* Be4SeS3 (space group I4mm): RPA@r2SCAN ΔH_mix relative to BeSe (P4/nmm) and BeS (P4/nmm) -0.293 meV/atom